Simulation summary

[DFT-r2SCAN] Pd15HfMg4 (P4/mmm): interband part of Im ε(ω) at a photon energy of 0.5 eV = 103, interband part of Im ε(ω) at a photon energy of 0.75 eV = 46, interband part of Im ε(ω) at a photon energy of 1 eV = 24, interband part of Im ε(ω) at a photon energy of 1.25 eV = 16, interband part of Im ε(ω) at a photon energy of 1.5 eV = 16, interband part of Im ε(ω) at a photon energy of 2 eV = 20
[r²SCAN+rVV10] PdTe5 (P2/m): interband part of Im ε(ω) at a photon energy of 3 eV = 7.3, interband part of Im ε(ω) at a photon energy of 5 eV = 2.6
[DFT-r2SCAN] Ni20Sc3B6 (Fm-3m): interband part of Im ε(ω) at a photon energy of 3 eV = 15, interband part of Im ε(ω) at a photon energy of 5 eV = 6.9
[DFT-r2SCAN] Ga2NiTi3C (Fd-3m): interband part of Im ε(ω) at a photon energy of 3 eV = 12, interband part of Im ε(ω) at a photon energy of 5 eV = 13
[DFT-r2SCAN] CuAg2SbS4 (I-42m): interband part of Im ε(ω) at a photon energy of 0.5 eV = 4.0, interband part of Im ε(ω) at a photon energy of 0.75 eV = 5.4, interband part of Im ε(ω) at a photon energy of 1 eV = 8.3, interband part of Im ε(ω) at a photon energy of 1.25 eV = 8.7, interband part of Im ε(ω) at a photon energy of 1.5 eV = 7.9, interband part of Im ε(ω) at a photon energy of 2 eV = 2.7
[DFT-r2SCAN] La2IrZn2 (C2/m): interband part of Im ε(ω) at a photon energy of 3 eV = 13, interband part of Im ε(ω) at a photon energy of 5 eV = 6.0
[DFT-r2SCAN] LuPtSi (Pnma): interband part of Im ε(ω) at a photon energy of 0.5 eV = 33, interband part of Im ε(ω) at a photon energy of 0.75 eV = 22, interband part of Im ε(ω) at a photon energy of 1 eV = 19, interband part of Im ε(ω) at a photon energy of 1.25 eV = 16, interband part of Im ε(ω) at a photon energy of 1.5 eV = 20, interband part of Im ε(ω) at a photon energy of 2 eV = 14
[DFT-r2SCAN] PtRh2Ca6 (Immm): interband part of Im ε(ω) at a photon energy of 0.5 eV = 50, interband part of Im ε(ω) at a photon energy of 0.75 eV = 41, interband part of Im ε(ω) at a photon energy of 1 eV = 34, interband part of Im ε(ω) at a photon energy of 1.25 eV = 22, interband part of Im ε(ω) at a photon energy of 1.5 eV = 18, interband part of Im ε(ω) at a photon energy of 2 eV = 13